Calculated properties

Task: estimate the Stillinger-Weber (force field) result for a (100) slab of Hg2CdSeTe2 in Imm2, no. 44 (11.3 Å film).
Answer: surface energy 0.5 J/m2